Calculated properties

Crystal, System, Theory, Remark, "log10 of the uptake rate ratio, surface-oxidized Mo versus SiO2, 150 °C", "log10 of the uptake rate ratio, surface-oxidized Mo versus SiO2, 250 °C", "log10 of the uptake rate ratio, surface-oxidized Mo versus SiO2, 350 °C"
amorphous MoO3 (a proxy for native Mo oxide) versus amorphous SiO2 at OH coverages of 4.1 and 4.1 nm⁻² respectively, "initial uptake of (cyclopentadienyl)tris(dimethylamido)hafnium with no inhibitor, partial pressure of the precursor: 10 Pa", transition-state theory on rev-vdW-DF2//r2SCAN+rVV10 (no better than guessing on published processes), "this method missed its lab check on sticking probabilities; first steps on ideal surfaces, not a film's selectivity; one patch of a glass that a learned potential made; the slab has a lower form; this approach missed its lab check on selectivity; uptake on oxidised Mo may be too high", 0.0, 0.0, 0.0